Simulation summary

| compound | symmetry | system | theory | result |
|---|---|---|---|---|
| monoclinic Pb3Sn2HgS6 | C2/m | - | DFT-HSE06 | formation energy -0.40 eV/atom |
| orthorhombic CaMgO2 | Pmmn | - | MS0 | direction-averaged hole mass m_h (harmonic mean) 0.959 m_e |
| rhombohedral Ba2Pt | R-3m | - | SevenNet-l3i5 (machine-learned potential) | average volume per atom 49.0 Å³ per atom |
| tetragonal ZnInN | P4/nmm | - | rev-vdW-DF2 | electronic density of states near the Fermi level (within about 0.2 eV) 0.350 states/eV per atom |
| tetragonal Ni2CuGa | P4/mmm | - | DFT-r2SCAN | electronic density of states near the Fermi level (within about 0.2 eV) 0.291 states/eV per atom; polycrystalline shear modulus in the Voigt-Reuss-Hill approximation 80.48 GPa; modulus of elasticity (Hill average) 211.3 GPa; elastic stiffness constant C11 273.0 GPa; elastic stiffness constant C12 122.7 GPa; elastic stiffness constant C13 167.4 GPa |
| B11 TiAu | P4/nmm | +1.5% biaxial strain in the (110) plane | DFT-r2SCAN | out-of-plane strain normal to (110) -0.994 % |
| TiPd2 | I4/mmm | at 20 GPa | DFT-HSE06 | electronic density of states near the Fermi level (within about 0.2 eV) 0.391 states/eV per atom; mean carrier speed at the Fermi energy 5.468 10⁵ m/s |
| Zr3TiO8 | P-43m | +2.4% biaxial strain in the (001) plane | DFT-r2SCAN | ΔE vs. the undeformed cell 15.53 meV/atom; average in-plane normal stress (+ tensile, − compressive) 9.477 GPa |